First-principles data

| Crystal | Space group | System | Theory | Remark | Result | measured |
|---|---|---|---|---|---|---|
| delta-Al3Ni2 | P-3m1 | As substituting for Ni, 1 in 18 | GGA-PBEsol | - | substitution energy 2.21 eV | - |
| (100)-oriented PdZn3 surface | I4/mmm | slab thickness = 3.7 Å | r²SCAN+SOC | doubtful: it includes the strain energy of another functional's geometry | surface energy 1.38 J/m2 | - |
| Na2SiTeO6 | R3 | neutral Te vacancy, 40-atom cell | r²SCAN | doubtful: two programs disagree under PBEsol | net spin moment of the cell 6 μB | - |
| Ca6Au5Cu | Cmmm | neutral Ca-on-Au antisite (site 1 of 3), 36-atom cell | WC | - | density of states within about 0.4 eV of the Fermi level 0.634 states/eV per atom | - |
| 6R-TaS2 | R3m | Pb_Ta defect (site 2 of 2), substitution level 1/8 | r²SCAN | - | density of states within about 0.4 eV of the Fermi level 0.402 states/eV per atom | - |
| (001)-oriented Na2HgF4 surface | C2/m | slab thickness = 15.3 Å | SevenNet-0 (machine-learned potential) | - | surface energy 0.25 J/m2 | - |
| Ag4ZnCdSi2S4Se4 | P1 | - | r²SCAN | - | formation energy -0.50 eV/atom | - |
| WMo4Ni | P-1 | - | HISS | - | density of states within about 0.4 eV of the Fermi level 0.576 states/eV per atom | - |
| AuCuGa2O4 | P-6m2 | - | MACE-MPA-0+D3(BJ) (machine-learned potential) | - | lowest optical phonon at the zone centre (negative if imaginary) 46.42 cm⁻¹ | - |
| Hf5TiC6 | P4/mmm | Y_Hf defect (site 3 of 3), substitution level 1/20 | r²SCAN+SOC | doubtful: it includes the strain energy of another functional's geometry | substitution energy 2.37 eV | - |
| SrCr2As2 | I4/mmm | neutral Cr_i defect, supercell size: 25 atoms, reference: pure elements | GGA-PBEsol | not the ground state; doubtful | formation energy 2.07 eV | - |
| (10-10)-oriented CaZnIn surface | P-62m | slab thickness = 18.8 Å | r²SCAN | - | density of states within about 0.2 eV of the Fermi level 0.515 states/eV per atom | - |
| (0001)-oriented V4Mo surface | R-3m | slab thickness = 13.0 Å | vdW-DF2 | doubtful: it includes the strain energy of another functional's geometry | surface energy 2.80 J/m2 | - |
| Ca3IrIn3Ge2 | P-62m | (10-10) surface, 12.6 Å film | r²SCAN+SOC | - | density of states within about 0.2 eV of the Fermi level 0.571 states/eV per atom | - |
| Mg5Y3 | Cmmm | Ca_Mg defect (site 3 of 3), substitution level 1/20 | SG4 | - | density of states within about 0.4 eV of the Fermi level 0.868 states/eV per atom | - |
| Pb2VO4 | I4/mmm | - | r²SCAN | - | lattice constant a 3.800 Å; lattice constant c 13.11 Å; density 9.286 g/cm³; mean distance to the nearest neighbour 2.122 Å; mean distance from Pb to its 9 nearest neighbours 2.698 Å | - |
| SrYZn2Ga2 | P-3m1 | - | GGA-PBEsol | - | formation energy -0.52 eV/atom | - |
| Ti4TaRu | C2/m | - | optB88-vdW | doubtful: it includes the strain energy of another functional's geometry | formation energy -0.26 eV/atom | - |
| (110)-oriented Mn2Fe3Co2 surface | C2/m | slab thickness = 7.6 Å | r²SCAN | - | mean distance to the nearest neighbour 2.385 Å; distance between the film's outermost nuclei 6.883 Å; shortest distance between two atoms 2.271 Å | - |
| (010)-oriented SrPt2SnAs surface | P21/m | slab thickness = 8.9 Å | rMS-RPBEl | - | work function 3.80 eV | - |
| HfZr3V3N7 | R3m | - | PET-OMAD-S (machine-learned potential) | - | formation energy -1.58 eV/atom | - |
| VSnO4 | Cmmm | - | GGA-PBEsol | - | elastic Debye temperature 633.5 K | - |
| Sc2In2GaN5 | C2/m | - | r²SCAN+rVV10 | - | formation energy -0.91 eV/atom | - |
| W2V2S5Te3 | P3m1 | neutral Cu_i defect, supercell size: 36 atoms, reference: pure elements | BEEF-vdW | doubtful: it includes the strain energy of another functional's geometry | formation energy -0.25 eV | - |
| Zr3Nb2MoN6 | P-6m2 | vanadium dopant on a Nb site, substitution level 1/8 | HISS | - | density of states within about 0.4 eV of the Fermi level 0.312 states/eV per atom | - |
| Sc3In3Ga2N8 | Cm | neutral V_Ga defect (5-fold site), supercell size: 48 atoms, reference: pure elements | MACE-MPA-0+D3(BJ) (machine-learned potential) | - | formation energy 1.88 eV | - |
| CaMgP | I4/mmm | neutral V_Mg defect, 30-atom supercell | rVV10 | - | computed gap between filled and empty levels 0.000 eV | - |
| Y4As3Te | Pmmm | I_Te defect, substitution level 1/4 | r²SCAN+rVV10 | doubtful | substitution energy 1.05 eV | - |
| PbCd3Se4 | Pm | As_Se defect (site 1 of 4), 6.25% As-doped | GGA-PBEsol | doubtful: the moment doesn't fit the electron count, so bands are partly filled on this k-mesh | net spin moment of the cell 0.763 μB; largest spin moment on one atom 0.095 μB | - |
| Ba2CaUO6 | P21/c | - | mBEEF | doubtful: it includes the strain energy of another functional's geometry | formation energy -3.40 eV/atom | Ba2CaUO6 (perovskite type): formation enthalpy -3295.8 kJ/mol, or -3.4159 eV/atom (298.15 K, solution calorimetry) |
| KScSe2 | P-3m1 | - | WC | doubtful: it includes the strain energy of another functional's geometry | formation energy -1.61 eV/atom | - |
| Heusler ScPd2In | - | Ni_Pd defect, substitution level 1/16 | HSE | - | density of states within about 0.4 eV of the Fermi level 0.404 states/eV per atom | - |